Calculated properties

[rev-vdW-DF2] the reaction Ir(C2H4)2(acac)* + H* → Ir(C2H4)2* + Hacac* on Ir(211), Hacac: acetylacetone (enol), acac: acetylacetonate (remark: DFT didn't follow the whole path): stretched Ir-O bond length in the TS geometry (bond breaking) = 2.12 Å, d_TS(O-H), forming bond = 3.54 Å, transition-state imaginary-mode wavenumber with immobile slab atoms, sign dropped = 39 cm-1, net charge on the adsorbate at the saddle point (Bader partitioning) = -0.10 e, ZPE correction to the forward barrier = -0.01 eV